First-principles data

Re migration by the interstitial mechanism in Ni3Si (Pm-3m) was studied in r2SCAN meta-GGA, where its Bader charge of Re (at the transition state) equals -0.64 e, its magnetic moment of Re (at the transition state) equals 0 μB, its relaxation volume (at the transition state) equals 28.4 Å³, its shortest Re-Ni distance (at the transition state) equals 2.14 Å and its shortest Re-Si distance (at the transition state) equals 2.30 Å.

isolated Re atom on defective free-standing ML InSe (one V_Se, upper face) (as adsorbed, incident from above) was studied in r2SCAN+rVV10, where its Bader charge of Re equals 0.19 e, its Hirshfeld moment of Re equals 1.95 μB, its net spin moment equals 3 μB, its shortest Re-Se distance equals 2.37 Å and its shortest Re-In distance equals 2.63 Å.

Re single atom + V_S(top) in free-standing 1T-HfS$_2$ monolayer (as adsorbed, incident from above) was studied in r2SCAN+rVV10, where its Bader charge of Re equals -0.32 e, its Hirshfeld moment of Re equals 0.69 μB, its net spin moment equals 1 μB, its shortest Re-S distance equals 2.45 Å and its shortest Re-Hf distance equals 2.48 Å.

Rhenium on the scandium site in AlSc (Pm$\bar{3}$m) was studied in r2SCAN meta-GGA, where its Bader charge of Re equals -3.41 e, its magnetic moment of Re equals 0 μB, its relaxation volume equals -5.5 Å³, its shortest Re-Al distance equals 2.50 Å and its shortest Re-Sc distance equals 2.91 Å.

Rhenium on the titanium site in TiSi$_2$ (Fddd) was studied in r2SCAN meta-GGA, where its Bader charge of Re equals -0.60 e, its magnetic moment of Re equals 0 μB, its relaxation volume equals -5.6 Å³, its shortest Re-Si distance equals 2.54 Å and its shortest Re-Ti distance equals 3.20 Å.

one Re atom on free-standing graphene with a divacancy whose 4 rim atoms are replaced by N and O in turn (where it lands) was studied in r2SCAN+rVV10, where its Bader charge of Re equals 1.51 e, its Hirshfeld moment of Re equals 2.28 μB, its net spin moment equals 3 μB, its shortest Re-O distance equals 1.94 Å, its shortest Re-C distance equals 2.00 Å and its shortest Re-N distance equals 2.06 Å.

one Re atom on a substrate-free 1H-WSe$_2$ single layer with an isolated Se vacancy in the upper atomic plane of Se (adsorbed from below) was studied in r2SCAN+rVV10, where its Bader charge of Re equals 0.52 e, its Hirshfeld moment of Re equals 0.13 μB, its net spin moment equals 1 μB, its shortest Re-W distance equals 2.20 Å and its shortest Re-Se distance equals 2.36 Å.

one Re atom on free-standing monolayer 1H-TaS2 with O in place of one S of the upper face (at the transition state for passing through) was studied in rev-vdW-DF2, where its Bader charge of Re equals 0.60 e, its Hirshfeld moment of Re equals 0.00 μB, its net spin moment equals 0.0 μB, its shortest Re-O distance equals 2.05 Å, its shortest Re-S distance equals 2.27 Å and its shortest Re-Ta distance equals 2.54 Å.